Computed values

Crystal & Symmetry & Functional & Remark & Mixing energy relative to Ag₂Al₂STe₃ and Ag₂Al₂SSe₃ in the C2 structure [meV atom⁻¹] \\
\hline
monoclinic Ag₂Al₂STe₂Se & C2 & DFT (LDA) & doubtful: it includes the strain energy of another functional's geometry & 13.50 \\